Calculated properties

## amorphous InGaZnO4 (cooled at 3 K/ps), Ga atom (bonded to 4 O; 3.92 Å from the defect) at an O vacancy holding one H (charge +1; as H on metal; the missing O was bonded to 2 In and 1 Zn; nearest metals Zn at 1.8 Å, In at 2.1 Å, In at 2.1 Å, Ga at 3.3 Å and Zn at 3.5 Å)
r2SCAN results
remark: not checked against measurements; a learned potential made the glass; without the cell's charged background, about 0.2 eV higher per unit of positive charge; with the core hole its sign may differ
Ga 1s binding energy shift without final-state effects, relative to the Ga average in the defect-free film: 0.09 eV
initial-state gallium 1s core-electron binding energy minus that of the same atom without the defect: 0.09 eV